Calculated properties

[r²SCAN] ZnSe in #216, Na on Zn's site at the Se core of the 30° Shockley partial, b = (1/6)⟨112⟩, line along ⟨110⟩, gliding on (111), most stable core structure found, 16.0 Å of dislocation line per defect: nearest-neighbor distance of Na in bulk, q = -1 = 2.67 Å, Lowdin charge of Na, bulk defect in charge state -1 = 0.62 e